First-principles data

Within HSE06-D3(BJ)//r2SCAN+rVV10, the etch step (*O)2SiF2 + HF(g) + H2O(g) → (*O)SiF3 + *OH + H2O(g) (HF breaking the Si-O back bond, with H2O as the proton's relay; once the site has reacted with 1 HF) on α-SiO2 (quartz) (10-10) with 7.6 vicinal Si–OH per nm² (computational cell spanning 1.31 nm² in the surface plane) (remark: not checked against measurements; a better way to the gas may need less) is found to have a desorption energy of the gaseous product of -0.01 eV.